First-principles data

crystal, space group, theory, volume [Å³/atom]
manganese beryllium carbide (MnBe₂C₂), "P3̄m1, trigonal", DFT (r2SCAN), 7.6